Computed values

r²SCAN predicts that tetragonal TlAg$_{3}$Cu$_{4}$Al$_{8}$Te$_{16}$ (110) (I$\bar{4}$) has an E$_{surf}$ of 0.37 J/m².